Computed values

| compound | space group | case | method | remark | result |
|---|---|---|---|---|---|
| Ba₂UCoO₆ | Fm3̄m | - | PBEsol+U | doubtful | DOS within ~0.4 eV of EF 0.397 states/eV per atom; spin polarization near EF -86.92 % |
| Mg₃ZrCu₄ | R3̄m | titanium on the zirconium site, on 1 of 4 sublattice sites | DFT-r2SCAN | - | DOS within ~0.4 eV of EF 0.427 states/eV per atom |
| Ag₂CuAsS₄ | I4̄ | lead on the silver site (site 1 of 2), on 1 of 8 sublattice sites | DFT-r2SCAN | - | lattice parameter a 5.756 Å; length of lattice vector c 10.48 Å; mean dopant–neighbour distance over the 4 closest atoms 2.812 Å; change in cell volume per atom 3.474 % |
| Sc4Pd2AuAg | R-3m | neutral Pd vacancy, 32-atom cell | DFT-r2SCAN | - | DOS within ~0.4 eV of EF 0.756 states/eV per atom |